Computed values

compound & symmetry & case & functional & result \\
\hline
Ti$_3$NbN & Pm-3m & - & GGA-PBEsol & density of states within about 0.4 eV of the Fermi energy 0.676 states/eV per atom \\
Ti$_8$PbGe$_3$ & Imm2 & - & r2SCAN+SOC & density of states within about 0.4 eV of the Fermi energy 0.738 states/eV per atom \\
Ti$_2$Ge$_2$O$_7$ & C2/m & on the lattice of Ti2Si2O7 & GGA-PBEsol & density of states within about 0.4 eV of the Fermi energy 0.465 states/eV per atom; near-E$_F$ spin polarization 84.20 %; max. atomic spin moment m$_s$ 0.694 Bohr magnetons \\
Al$_2$SnGeSe$_3$S & Cm & - & HISS & density of states within about 0.4 eV of the Fermi energy 0.211 states/eV per atom \\
Fe$_3$CoB$_2$ & Fmm2 & - & r²SCAN & density of states within about 0.4 eV of the Fermi energy 0.529 states/eV per atom; near-E$_F$ spin polarization -53.63 %; highest Γ-point phonon frequency of the simulation cell 581.5 cm^-1; max. atomic spin moment m$_s$ 2.602 Bohr magnetons; Fe$_2$B–Co$_2$B mixing energy (I4/mcm endmembers as reference) -5.580 meV atom⁻¹ \\
Ni$_2$PtAg$_3$Bi$_6$ & R-3 & -1% biaxial strain in the (0001) plane & r²SCAN & density of states within about 0.4 eV of the Fermi energy 0.362 states/eV per atom; E(ε) − E(0) 1.599 meV atom⁻¹; avg. in-plane stress (+ = tension) -1.174 GPa \\
ScRhCuSi$_2$ & F222 & - & HSEsol+SOC & density of states within about 0.4 eV of the Fermi energy 0.436 states/eV per atom \\
Nb$_4$Ni$_4$SiGe$_3$ & I4mm & +0.75% uniaxial strain along [110] & GGA-PBEsol & density of states within about 0.4 eV of the Fermi energy 0.719 states/eV per atom; E(ε) − E(0) 0.468 meV atom⁻¹; uniaxial tensile stress (negative in compression) 1.294 GPa \\
MgGaP & P4/nmm & - & GGA-PBEsol & density of states within about 0.4 eV of the Fermi energy 0.328 states/eV per atom; highest Γ-point phonon frequency of the simulation cell 348.9 cm^-1 \\
FeSi$_2$ (iron disilicide) & Fmmm & - & GGA-PBEsol & density of states within about 0.4 eV of the Fermi energy 0.446 states/eV per atom; highest Γ-point phonon frequency of the simulation cell 437.1 cm^-1; max. atomic spin moment m$_s$ 1.013 Bohr magnetons \\
Y$_2$IrAuC & P4/mmm & - & GGA-PBEsol & density of states within about 0.4 eV of the Fermi energy 0.366 states/eV per atom \\
LaYZnAl & Imm2 & - & AM05 & density of states within about 0.4 eV of the Fermi energy 0.794 states/eV per atom \\
Zr2Ta2SiGe & Imma & +2% biaxial strain in the (001) plane & r2SCAN+SOC & density of states within about 0.4 eV of the Fermi energy 0.446 states/eV per atom; E(ε) − E(0) 15.96 meV atom⁻¹; avg. in-plane stress (+ = tension) 6.607 GPa \\
Rh$_4$Cu & I4/m & - & SOGGA & density of states within about 0.4 eV of the Fermi energy 1.244 states/eV per atom \\
Ag$_3$SbO$_4$ & P-43n & +1% uniaxial strain along [110] & BEEF-vdW & density of states within about 0.4 eV of the Fermi energy 0.412 states/eV per atom; E(ε) − E(0) 0.116 meV atom⁻¹; uniaxial tensile stress (negative in compression) 0.263 GPa \\
B$_5$N$_3$AsP & Amm2 & - & BEEF-vdW & density of states within about 0.4 eV of the Fermi energy 0.134 states/eV per atom \\
Ta$_2$NiAl$_3$ & P6$_3$/mmc & at 5 GPa & r²SCAN & density of states within about 0.4 eV of the Fermi energy 0.399 states/eV per atom \\
Ti$_2$CrMo$_3$ & R-3m & - & LDA & density of states within about 0.4 eV of the Fermi energy 0.707 states/eV per atom; TiCr$_2$–TiMo$_2$ mixing energy (Fd-3m endmembers as reference) 19.93 meV atom⁻¹ \\
CaLaCd2Si2 & Imm2 & - & GGA-PBEsol & density of states within about 0.4 eV of the Fermi energy 0.482 states/eV per atom; highest Γ-point phonon frequency of the simulation cell 308.7 cm^-1 \\
Ti$_6$AlGaC$_2$ & Fm-3m & - & BEEF-vdW & density of states within about 0.4 eV of the Fermi energy 0.706 states/eV per atom; highest Γ-point phonon frequency of the simulation cell 689.2 cm^-1; Ti$_3$AlC–Ti$_3$GaC mixing energy (Pm-3m endmembers as reference) 0.333 meV atom⁻¹ \\
Ba10CaLa & I4/mmm & - & PBEsol+D3(BJ) & density of states within about 0.4 eV of the Fermi energy 1.625 states/eV per atom \\
Fe6Co4MnNi & C2/m & - & GGA-PBEsol & density of states within about 0.4 eV of the Fermi energy 0.979 states/eV per atom; near-E$_F$ spin polarization -31.25 %; VRH shear modulus G 90.79 GPa; Hill Young's modulus E$_H$ 237.5 GPa; max. atomic spin moment m$_s$ 2.706 Bohr magnetons; Hill-averaged Poisson ratio 0.308 \\
Ag$_{10}$PtAu & Fmmm & +1.5% biaxial strain in the (100) plane & r²SCAN & density of states within about 0.4 eV of the Fermi energy 0.269 states/eV per atom; E(ε) − E(0) 4.000 meV atom⁻¹; avg. in-plane stress (+ = tension) 2.528 GPa \\
Mg$_2$CaBN$_3$ & P6$_3$/mmc & -0.5% biaxial strain in the (0001) plane & optB88-vdW & density of states within about 0.4 eV of the Fermi energy 0.206 states/eV per atom; E(ε) − E(0) 0.394 meV atom⁻¹; avg. in-plane stress (+ = tension) -0.899 GPa \\
CrAu$_2$Pd & P4/mmm & - & BEEF-vdW & density of states within about 0.4 eV of the Fermi energy 0.710 states/eV per atom; near-E$_F$ spin polarization 71.71 %; max. atomic spin moment m$_s$ 3.731 Bohr magnetons \\
BaSr$_2$ZrAl$_2$O$_9$ & P-3m1 & -1% biaxial strain in the (0001) plane & MS1 & density of states within about 0.4 eV of the Fermi energy 0.598 states/eV per atom \\
YAuAgGa & Imm2 & - & TM & density of states within about 0.4 eV of the Fermi energy 0.361 states/eV per atom \\
Ti$_2$GeSi$_3$ & P4/mmm & on the lattice of W2GeSi3 & BEEF-vdW & density of states within about 0.4 eV of the Fermi energy 0.872 states/eV per atom \\
Y$_2$MnRe$_3$Al$_4$C$_2$ & Fmmm & - & AM05 & density of states within about 0.4 eV of the Fermi energy 0.554 states/eV per atom; near-E$_F$ spin polarization -2.26 %; max. atomic spin moment m$_s$ 1.599 Bohr magnetons \\
PdAgSn$_4$ & P4/mmm & - & rev-vdW-DF2 & density of states within about 0.4 eV of the Fermi energy 0.499 states/eV per atom \\
TiNbS & P4/nmm & - & rVV10 & density of states within about 0.4 eV of the Fermi energy 0.661 states/eV per atom; highest Γ-point phonon frequency of the simulation cell 332.6 cm^-1 \\
Nb$_6$AlIn$_2$C$_3$ & Cm & - & BEEF-vdW & density of states within about 0.4 eV of the Fermi energy 0.400 states/eV per atom; Nb$_2$InC–Nb$_2$AlC mixing energy (R3m endmembers as reference) 11.49 meV atom⁻¹ \\